amorphous oxide with a metal composition of In:Ga:Zn = 2:2:1, In atom (bonded to 5 O at 2.04 to 2.35 Å), quenched sample no. 6, free of defects by r²SCAN with semicore states (remark: such values missed their lab check, which had only other elements; a learned potential made the glass) -> C_Q(¹¹⁵In) -361 MHz
amorphous In-Ga-Zn oxide (In:Ga:Zn = 5:1:3), In atom (bonded to 5 O and 1 H; to 6 O without the defect; 2.05 Å from the defect) at an O vacancy holding one H (charge +1; as H on metal; the missing O was bonded to 3 In and 1 Zn; nearest metals Zn at 1.8 Å, In at 2.2 Å, In at 2.3 Å, In at 2.5 Å and In at 3.6 Å) by HSE06 on r²SCAN geometries (remark: such values missed their lab check, which had only other elements; a learned potential made the glass) -> C_Q(¹¹⁵In) -241 MHz
amorphous In-Ga-O with In:Ga = 2:1, In atom (bonded to 5 O; to 6 O without the defect; 2.65 Å from the defect) at an O vacancy (charge +2; the missing O was bonded to 3 In and 1 Ga; nearest metals Ga at 2.1 Å, In at 2.4 Å, In at 2.6 Å, Ga at 3.2 Å and In at 3.3 Å) by HSE06 on r²SCAN geometries (remark: such values missed their lab check, which had only other elements; a learned potential made the glass; the sign means little, as η is near 1) -> C_Q(¹¹⁵In) -200 MHz
InGaZnO4 (amorphous, low density, 5.24 g/cm³), In atom (bonded to 5 O at 2.11 to 2.22 Å), quenched sample no. 1, free of defects by r2SCAN (remark: such values missed their lab check, which had only other elements; a learned potential made the glass) -> C_Q(¹¹⁵In) 207 MHz, quadrupole asymmetry parameter η 0.22
amorphous In-Ga-Zn oxide (In:Ga:Zn = 5:1:6), In atom (bonded to 6 O at 2.07 to 2.30 Å), defect-free, quenched sample 1 by r2SCAN (remark: such values missed their lab check, which had only other elements; a learned potential made the glass) -> C_Q(¹¹⁵In) 198 MHz, quadrupole asymmetry parameter η 0.41
amorphous In-Zn-O with In:Zn = 2:1, In atom (bonded to 5 O at 2.12 to 2.21 Å), quenched sample no. 2, free of defects by r²SCAN with semicore states (remark: such values missed their lab check, which had only other elements; a learned potential made the glass) -> C_Q(¹¹⁵In) 309 MHz
amorphous oxide with a metal composition of In:Ga:Zn = 10:1:1, In atom (bonded to 6 O; 3.63 Å from the defect) at an O vacancy (charge 0; the missing O was bonded to 3 In; nearest metals In at 1.8 Å, In at 1.8 Å, In at 3.0 Å, In at 3.2 Å and In at 3.5 Å) by LAK on r²SCAN geometries (remark: such values missed their lab check, which had only other elements; a learned potential made the glass) -> C_Q(¹¹⁵In) 116 MHz
amorphous In-Ga-O with In:Ga = 1:1, In atom (bonded to 5 O; to 6 O without the defect; 2.29 Å from the defect) at an O vacancy (charge +2; the missing O was bonded to 1 In and 2 Ga; nearest metals Ga at 1.8 Å, In at 2.3 Å, Ga at 2.7 Å, Ga at 2.8 Å and In at 3.2 Å) by r2SCAN (remark: such values missed their lab check, which had only other elements; a learned potential made the glass; includes a lasting rearrangement of the glass) -> C_Q(¹¹⁵In) 370 MHz, quadrupole asymmetry parameter η 0.44
amorphous oxide with a metal composition of In:Ga:Zn = 2:1:1, In atom (with a share of the trapped electrons; neighbours O at 2.10, 2.14 and 2.26 Å; nearest metal Zn at 2.76 Å; 4.51 Å from the defect) at an O vacancy holding one H (charge -1; as H on metal; the missing O was bonded to 2 Ga and 1 Zn; nearest metals Ga at 1.7 Å, Ga at 1.9 Å, Zn at 2.4 Å, Ga at 2.6 Å and Ga at 3.7 Å) by r2SCAN (remark: such values missed their lab check, which had only other elements; a learned potential made the glass; the structure isn't a minimum in HSE06; metals trap two of the electrons, and in HSE06 such forms are almost never as stable as charge +1) -> C_Q(¹¹⁵In) -323 MHz, quadrupole asymmetry parameter η 0.57
In2O3 with an amorphous structure, In atom (bonded to 6 O at 2.10 to 2.34 Å), quenched sample no. 3, free of defects by r2SCAN (remark: such values missed their lab check, which had only other elements; a learned potential made the glass) -> C_Q(¹¹⁵In) 152 MHz, quadrupole asymmetry parameter η 0.77
amorphous oxide with a metal composition of In:Ga:Zn = 3:1:1, In atom (bonded to 6 O; 3.23 Å from the defect) at interstitial H (charge -1; as H on metal; nearest metals In at 1.9 Å, In at 2.0 Å, In at 2.7 Å, Zn at 2.9 Å and In at 3.2 Å) by r2SCAN (remark: such values missed their lab check, which had only other elements; a learned potential made the glass; usually not the lowest form at this charge; includes a lasting rearrangement of the glass) -> C_Q(¹¹⁵In) 327 MHz, quadrupole asymmetry parameter η 0.45
amorphous oxide with a metal composition of In:Ga:Zn = 4:2:3, In atom (bonded to 6 O at 2.05 to 2.33 Å), quenched sample no. 2, free of defects by HSE06 on r²SCAN geometries (remark: such values missed their lab check, which had only other elements; a learned potential made the glass) -> C_Q(¹¹⁵In) -243 MHz